DFT results

* HfVSe₃Te (No. 6), without spin polarization: rev-vdW-DF2 calculated energy gap 0.00 eV